Computed values

When Ca4Pd4As3P (space group Fmm2) is calculated with r²SCAN, the average distance d_avg from P to the 3 nearest atoms is 2.336 Å.